Formula & Symmetry & Case & Theory & Result \\
\hline
SrAg2Zn & R-3m & (11-20) surface, 6.8 Å film & DFT (r2SCAN) & surface energy per unit area 0.77 J/m^2 \\
monoclinic AlC$_{3}$Mg$_{2}$Nb$_{6}$ & Cm & - & DFT (r2SCAN) & theoretical band-gap energy 0.00 eV \\